Simulation summary

compound & symmetry & case & method & remark & result \\
\hline
LaScAl2O6 & P-3m1 & uniaxial strain ε = +1% along [11-20] & hybrid DFT (HSE06) & - & reflectance at 589 nm 9.988 %; real part of the complex refractive index at 589 nm 1.924; optical extinction coefficient at a wavelength of 589 nm 0.000; real part of the complex refractive index at 193 nm 2.512; optical extinction coefficient at a wavelength of 193 nm 0.437 \\
In3Ga5N7Sb & Pm & - & DFT (PBEsol) & - & reflectance at 589 nm 26.32 %; real part of the complex refractive index at 589 nm 2.751; optical extinction coefficient at a wavelength of 589 nm 0.930; real part of the complex refractive index at 193 nm 1.868; optical extinction coefficient at a wavelength of 193 nm 1.451 \\
MoCo2CuAl4 & R-3m & - & DFT (PBEsol) & - & reflectance at 589 nm 47.54 %; real part of the complex refractive index at 589 nm 2.822; optical extinction coefficient at a wavelength of 589 nm 2.628; real part of the complex refractive index at 193 nm 1.937; optical extinction coefficient at a wavelength of 193 nm 2.579 \\
Cs5AuO2Se & P4/mmm & using the Cs5AuO2Te cell parameters & hybrid DFT (HSE06) & - & reflectance at 589 nm 9.794 %; real part of the complex refractive index at 589 nm 1.911; optical extinction coefficient at a wavelength of 589 nm 0.000; real part of the complex refractive index at 193 nm 1.613; optical extinction coefficient at a wavelength of 193 nm 0.494 \\
V4Mo3Rh & P4/mmm & - & DFT (r2SCAN) & - & reflectance at 589 nm 63.23 %; real part of the complex refractive index at 193 nm 0.809 \\
IrRuO3 & Pm-3m & - & rev-vdW-DF2 & doubtful & reflectance at 589 nm 89.03 %; real part of the complex refractive index at 589 nm 0.417; optical extinction coefficient at a wavelength of 589 nm 3.635; real part of the complex refractive index at 193 nm 1.903; optical extinction coefficient at a wavelength of 193 nm 1.792 \\
Pt2Ni3B2 & C2/m & at p = 3 GPa & DFT (PBEsol) & - & reflectance at 589 nm 59.93 %; real part of the complex refractive index at 589 nm 2.541; optical extinction coefficient at a wavelength of 589 nm 3.582; real part of the complex refractive index at 193 nm 1.945; optical extinction coefficient at a wavelength of 193 nm 1.689 \\
Ni3Pb & Pm-3m & - & DFT (PBEsol) & - & reflectance at 589 nm 65.02 %; real part of the complex refractive index at 589 nm 1.960; optical extinction coefficient at a wavelength of 589 nm 3.695; real part of the complex refractive index at 193 nm 1.345; optical extinction coefficient at a wavelength of 193 nm 1.954 \\
TiAl3N4 & Pm-3m & using the Al3InN4 cell parameters & DFT (r2SCAN) & - & reflectance at 589 nm 9.471 %; real part of the complex refractive index at 589 nm 1.833; optical extinction coefficient at a wavelength of 589 nm 0.270; real part of the complex refractive index at 193 nm 2.467; optical extinction coefficient at a wavelength of 193 nm 1.062 \\
IrPb & Cmcm & - & DFT (r2SCAN) & - & reflectance at 589 nm 55.82 %; real part of the complex refractive index at 589 nm 2.689; optical extinction coefficient at a wavelength of 589 nm 3.277; real part of the complex refractive index at 193 nm 1.226; optical extinction coefficient at a wavelength of 193 nm 2.202 \\
FeV2Si2 & P4/mbm & - & HLE17 & doubtful & reflectance at 589 nm 50.00 %; real part of the complex refractive index at 589 nm 3.134; optical extinction coefficient at a wavelength of 589 nm 2.825; real part of the complex refractive index at 193 nm 2.057; optical extinction coefficient at a wavelength of 193 nm 2.191 \\
CaSnNb2O8 & I-4m2 & - & DFT (r2SCAN) & - & reflectance at 589 nm 13.91 %; real part of the complex refractive index at 589 nm 2.190; optical extinction coefficient at a wavelength of 589 nm 0.000; real part of the complex refractive index at 193 nm 2.305; optical extinction coefficient at a wavelength of 193 nm 1.144 \\